When the reaction Si-O + H2O → Si-OH + H-O of one molecule with one Si-O bond in amorphous MgSiO3 (at one 1.6 Å bond picked for a low transition state, with the attacked Si bonded to 4 O, and the leaving O to 1 Si and 3 Mg at angles of 116°, 118° and 139° to the bond) is calculated with r2SCAN+rVV10 (remark: this method missed its lab check on reaction energies; a learned potential made the glass; other bonds change too; the search is unsure in glasses with a metal; the attacked bond doesn't fully break; counted from a lower form of the glass), the ΔG of reaction at 25 °C, 1 bar per gas is 0.31 eV, the ΔG of reaction at 400 °C, 1 bar per gas is 0.94 eV and the ΔG of reaction at 900 °C, 1 bar per gas is 1.75 eV.
We ran LAK on r2SCAN geometries on an In atom (neighbours O at 2.07, 2.08, 2.13, 2.20, 2.30 and 2.57 Å; nearest metal Ga at 3.34 Å; 2.49 Å from the defect) at interstitial H (charge +1; as a hydroxyl; nearest metals Zn at 2.4 Å, In at 2.5 Å, In at 2.7 Å, Ga at 3.0 Å and In at 3.0 Å) in amorphous phase of In-Ga-Zn-O with 3:1:2 cation stoichiometry (remark: such values missed their lab check, which had only other elements; a learned potential made the glass) and found that its ¹¹⁵In C_Q is -282 MHz and its asymmetry ηQ of the quadrupole coupling tensor is 0.84.
We ran ωB97M-V//r2SCAN+rVV10 with a CCSD(T) cluster correction on the etch step (*Si)3SiH + H2O(g) + H2O(g) → (*Si)3Si(OH) + H2(g) + H2O(g) (H2O replacing H, with a second H2O as the proton's relay) on Si(111) whose top-layer Si atoms each carry one H (1.15 nm² surface cell) (remark: not checked against measurements) and found that its total co-adsorption energy of the two molecules in the initial state, negative for binding is -0.46 eV, its reaction energy at infinite separation of both reactants and products is -0.53 eV, its ΔE from separated reactants to adsorbed products, prior to desorption is -0.85 eV and its total desorption energy of both gaseous products is 0.32 eV.
When cyclo[C(CH2CH3)CH2CH2CH2CH] adsorbed on Ni/Si-terminated NiSi(010) (axes b < a < c) is calculated with rev-vdW-DF2 (remark: this method missed its lab check), the adsorption energy (negative values indicate binding) is -1.92 eV and the ΔE_form (ref. CH4(g) and H2(g)) is 3.96 eV.
We ran B2GP-PLYP-D3(BJ)//ωB97X-D3(BJ) on gaseous Ru(CO)2(CNMe) (name: dicarbonyl(methyl isocyanide)ruthenium) (remark: not checked against measurements) and found that its IE_v is 6.90 eV, its adiabatic IE is 6.85 eV, its electron affinity (vertical) is 0.91 eV, its adiabatic electron affinity (EA_a) is 1.30 eV and its negative-ion vertical detachment energy is 1.98 eV.
We ran rev-vdW-DF2 on Al(CH3) adsorbed on Ru(10-15) (surface cell area 1.35 nm²) and found that its electron work function at a surface coverage of 0.7 nm⁻² is 4.88 eV, its mean atoms-in-molecules (Bader) net charge per adsorbate at 0.7 per square nanometre is 1.04 e, its electron work function at a surface coverage of 3.0 nm⁻² is 4.92 eV, its mean atoms-in-molecules (Bader) net charge per adsorbate at 3.0 per square nanometre is 1.04 e, its electron work function at a surface coverage of 4.4 nm⁻² is 4.81 eV and its mean atoms-in-molecules (Bader) net charge per adsorbate at 4.4 per square nanometre is 1.01 e.
When a Zn atom (bonded to 4 O; 3.88 Å from the defect) (the higher in shift of 2 such) at an O vacancy (charge 0; the missing O was bonded to 1 In and 3 Zn; nearest metals Zn at 1.4 Å, Zn at 1.8 Å, In at 2.0 Å, Zn at 2.5 Å and Zn at 3.1 Å) in amorphous oxide of In and Zn in the atomic ratio 1:3 is calculated with r2SCAN meta-GGA (remark: not checked against measurements; a learned potential made the glass; the structure isn't a minimum in HSE06; with the core hole its sign may differ), the initial-state zinc 1s core-electron binding energy minus its mean value in the film without defects is 0.31 eV and the defect-induced initial-state shift in the Zn 1s binding energy of the same atom is -0.04 eV.
When CsCl-type RhAl is calculated with r2SCAN + SOC (remark: not checked against measurements), the combined area of the spin-up and spin-down Fermi surfaces is 17.5 Å⁻², the vF (Fermi-surface average) is 8.65 ×10⁵ m/s and the electronic density of states at the Fermi energy, N(EF) is 0.218 states/(eV atom).
We ran RPBE on SnH4 adsorbed on bare Cu(111) (coverage 1.14 per nm², reacted: split into SnH2 (on Cu) and 2 × H (on Cu), 2 Sn-H bonds opened) and found that its d_min(Sn_ads-Cu_surf) is 2.67 angstrom.
When B in place of one Si atom 2.1 Å below the Ru/Si-terminated CsCl-type RuSi(110) surface is calculated with rev-vdW-DF2, the h_B above the clean-surface top atomic plane is -1.80 angstrom, the off-site displacement of B is 0.49 angstrom, the distance from the boron atom to its nearest ruthenium neighbor is 2.09 angstrom, the atoms-in-molecules (AIM) charge of boron is 0.13 e and the maximum atomic displacement d_max in the host is 0.27 angstrom.
We ran optB88-vdW//rev-vdW-DF2 on the reaction Rh(acac)(cod)(g) + 67/2 H2O2(g) → Rh(s) + 13 CO2(g) + 43 H2O(g) (acac: acetylacetonate, cod: 1,5-cyclooctadiene) (remark: this method missed its lab check, putting depositions too far uphill) and found that its electronic reaction energy ΔEr is -102.74 eV, its free energy change of the reaction at 200 °C, 1 bar of each gas is -117.70 eV, its free energy change of the reaction at 300 °C, 1 bar of each gas is -120.64 eV and its free energy change of the reaction at 400 °C, 1 bar of each gas is -123.51 eV.
We ran PBE0-D3(BJ) on r2SCAN+rVV10 geometries on one He atom in methyl-terminated OSG (SiCOH) with Me/Si = 1.0 (Si22C22O33H66 cell) (lowest-energy site in one cell, centered 2.59 Å from the nearest atom of the pristine glass, shortest contact He–H 2.67 Å) (remark: not checked against measurements; the glass is a bond-switching model) and found that its gas insertion energy E_ins (w.r.t. the free gas, negative for binding) is -0.04 eV.
We ran ωB97M-V//PBE0-D3(BJ) on gaseous Cu(iPr-fmd) (iPr-fmd: N,N'-diisopropylformamidinato) and found that its spin multiplicity of the lowest-energy spin state is 1.
We ran r2SCAN meta-GGA on an In atom (neighbours O at 2.02, 2.05, 2.09 and 2.14 Å; nearest metal In at 3.14 Å; 2.15 Å from the defect) at an O vacancy (charge +1; the missing O was bonded to 4 In; nearest metals In at 2.2 Å, In at 2.2 Å, In at 2.3 Å, In at 2.3 Å and Ga at 3.8 Å) in amorphous phase of In-Ga-Zn-O with 3:1:1 cation stoichiometry (remark: not checked against measurements; a learned potential made the glass; it may ionize in a larger cell; this method's Ga and In couplings were 30 to 70% too small in two measured radicals; the isotropic part lacks core polarization; this form is never the stable one in HSE06) and found that its ¹¹⁵In isotropic hyperfine coupling constant is 107 MHz, its smallest-magnitude eigenvalue of the In-115 hyperfine matrix is 101 MHz, its second-strongest principal hyperfine coupling to the indium-115 nucleus is 101 MHz and its ¹¹⁵In hyperfine interaction along the principal axis of strongest coupling is 118 MHz.
When the reaction MoO2Br2 → MoO2Br* + Br* at a full inhibitor layer of acetylacetone (enol) (bound by Hacac → C5H7O2* + ½ H2; 3.4 per nm²), less one molecule per cell, on bare TiN(100) surface (1.78 nm² supercell, gas pressure 10 Pa) is calculated with transition-state theory on r2SCAN+rVV10 (remark: not checked against measurements; from a constrained structure, not a true saddle; the adsorbed precursor is ionized, so this holds only at about one per cell; the top may be a constrained point on the way into the layer; with estimated vibrations), the log10 of the net rate per site in s⁻¹ at 250 °C, ignoring competing reactions is 4.1, the log10 of the net rate per site in s⁻¹ at 400 °C, ignoring competing reactions is 4.1 and the log10 of the net rate per site in s⁻¹ at 550 °C, ignoring competing reactions is 4.0.
We ran HSE06 (partly with r2SCAN force constants) + T-matrix and Boltzmann transport on magnesium replacing gallium (Mg_Ga) in rhombohedral ZnInGaO4 [R3m] (orientationally averaged, ordered configuration, 1×10²⁰ cm⁻³ defects in the -1 charge state, without scattering by free carriers) (remark: the same calculation in r2SCAN missed its lab check on dopants that give free carriers; the real, disordered material conducts heat much less well) and found that its phonon thermal conductivity at room temperature with the defect's mass mismatch but unchanged force constants is 24.8 W/(m·K).
We ran CCSD(T)//ωB97X-D3(BJ) on the dissociation of ReOCl3 into ReOCl2 and Cl in the gas phase (remark: not checked against measurements; some of this molecule's thresholds have a large triples correction) and found that its BDE at 0 K is 2.98 eV.
When the gas-phase reaction Te(CF3)Cl → TeCl + CF3 is calculated with CCSD(T)//PBE0-D3(BJ) (remark: spin-orbit coupling is treated only roughly), the bond dissociation energy at 298 K (as an enthalpy) is 201.8 kJ mol⁻¹.
We ran r2SCAN+rVV10 on ferroelectric orthorhombic (Pca2_1) HfO2 with 3.12% uncompensated oxygen vacancies (per O site) ((111) film at -2% biaxial strain, Hf32O62 cell, lowest unconstrained path found for polarization reversal in 32 formula units) (remark: not checked against measurements; a path that begins at a vacancy wasn't tried) and found that its barrier height for polarization switching is 28.5 meV per formula unit.
We ran HSE06-D3(BJ)//r2SCAN+rVV10 on the etch step (*N)2SiF2 + CHF3(g) → (*N)SiF3 + *N(CHF2) (CHF3 breaking the Si-N back bond; once the site has reacted with 1 HF) on amorphous Si3N4 with F and NH surface densities of 4.3 and 4.3 nm⁻², respectively (Si site, starting coordination 2 F (1.58, 1.58 Å) + 2 N (1.72, 1.74 Å), rupture of the 1.72 Å bond, lateral cell area 1.16 nm²) (remark: its edge-sharing tetrahedra may be unusually reactive; one patch of a glass that a learned potential made; one site of one small amorphous model; the surface is metastable, as it has a lower form) and found that its theoretical thin-slab energy gap with the products still on the surface, taking surface states into account is 5.06 eV.
When Ru(EtCp)2 adsorbed on bare Ir(111) (coverage 0.98 per nm², reacted: split into RuC14H17 (on Ir) and H (on Ir), 4 Ru-C, 1 C-C and 1 C-H bonds opened) is calculated with vdW-DF2 (remark: the same calculation in r2SCAN+rVV10 missed its lab check; other products may be lower), the reactive adsorption energy from the gas (negative if exothermic) is -1.56 eV.
We ran scalar-relativistic Hartree-Fock on a two-atom system of uncharged Xe and Ta in free space (zero of energy at infinitely separated atoms, lowest electronic state obtained) (remark: not checked against measurements; lacks spin-orbit coupling, which matters here) and found that its interaction potential at an internuclear distance of 1.2 Å is 147.4 eV, its interaction potential at an internuclear distance of 1.3 Å is 102.0 eV, its interaction potential at an internuclear distance of 1.4 Å is 70.67 eV, its interaction potential at an internuclear distance of 1.5 Å is 49.49 eV, its interaction potential at an internuclear distance of 1.6 Å is 34.85 eV and its interaction potential at an internuclear distance of 1.8 Å is 17.43 eV.
We ran DFT (PBEsol) on TiO2 in its rutile form (epitaxial (111) film, misfit strain +2%, C2 symmetry, a ≤ b in the ideal rutile setting) (remark: the same calculation in PBEsol on the r2SCAN+rVV10 structure missed its lab check; functionals give different space groups) and found that its optical dielectric constant along the a axis is 6.84, its b-axis optical permittivity is 6.84 and its ε∞ along c is 8.59.
When manganese replacing germanium (Mn_Ge) in rutile GeO2 [P42/mnm] (charge-state-specific ground-state geometry) is calculated with r2SCAN meta-GGA (remark: the supercell may bias an open shell's anisotropy; not checked against measurements), the minimum principal component of the elastic dipole tensor for q = 0 (positive = expansive) is -0.7 eV, the P2 (q = 0), elastic dipole tensor eigenvalue with P1 ≤ P2 ≤ P3 (positive for expansion) is -0.1 eV and the maximum eigenvalue of the elastic dipole tensor Pij for q = 0 (positive = expansive) is 0.3 eV.